Computed values

r2SCAN run on ordered Mg0.5Zn0.5Se (I-42d) finished: shear modulus = 22 GPa, Young's modulus = 59 GPa
r2SCAN run on Hf2MoIn (P4/mmm) finished: shear modulus = 61 GPa, Young's modulus = 158 GPa
r²SCAN+rVV10 run on NaSn2S3 (Immm) finished: shear modulus = 30 GPa, Young's modulus = 76 GPa
r2SCAN run on CaAlB4 (Cmmm) finished: shear modulus = 145 GPa, Young's modulus = 336 GPa
r2SCAN run on Y3AsTe2 (I4/mmm) finished: shear modulus = 38 GPa, Young's modulus = 96 GPa
r2SCAN run on Lu12Ta3TcO28 (C2) finished: shear modulus = 89 GPa, Young's modulus = 226 GPa
r2SCAN run on ordered Mg0.75Cd0.25Se (Pmn2_1) finished: shear modulus = 17 GPa, Young's modulus = 45 GPa
r²SCAN+rVV10 run on ordered Ga1.5Al0.5O3 (P-1) finished: shear modulus = 88 GPa, Young's modulus = 228 GPa
r2SCAN run on GaGeO3 (P-31m) finished: shear modulus = 64 GPa, Young's modulus = 165 GPa
r2SCAN run on D03 TaW3 finished: shear modulus = 125 GPa, Young's modulus = 329 GPa
r2SCAN run on TaRuP (Pnma) finished: shear modulus = 127 GPa, Young's modulus = 332 GPa
r2SCAN run on MnSn3 (P-1) finished: shear modulus = 17 GPa, Young's modulus = 45 GPa
r2SCAN run on naldrettite (Pd2Sb) finished: shear modulus = 42 GPa, Young's modulus = 114 GPa
PBEsol run on UTaC2 (R-3m) finished: shear modulus = 146 GPa, Young's modulus = 370 GPa
r2SCAN run on Sr3FeTiO7 (I4mm) finished: shear modulus = 86 GPa, Young's modulus = 215 GPa
r2SCAN run on Zr2SiSb3 (P-4m2) finished: shear modulus = 62 GPa, Young's modulus = 154 GPa
r2SCAN run on AgGe63 (P-43m) finished: shear modulus = 40 GPa, Young's modulus = 101 GPa
r2SCAN run on CaCo2B6 (Immm) finished: shear modulus = 150 GPa, Young's modulus = 366 GPa
r²SCAN+rVV10 run on KLi3Al4Se6 (C2/m) finished: shear modulus = 21 GPa, Young's modulus = 52 GPa
r2SCAN run on rhombohedral Al4C3 finished: shear modulus = 124 GPa, Young's modulus = 300 GPa
r²SCAN+rVV10 run on La2ZrO5 (Pnma) finished: shear modulus = 53 GPa, Young's modulus = 140 GPa
r²SCAN+rVV10 run on Sb4Te3 (R-3m) finished: shear modulus = 22 GPa, Young's modulus = 54 GPa
r2SCAN run on Mn3N (P6322) finished: shear modulus = 77 GPa, Young's modulus = 181 GPa
r2SCAN run on BaMg5Ga3 (Cmcm) finished: shear modulus = 24 GPa, Young's modulus = 60 GPa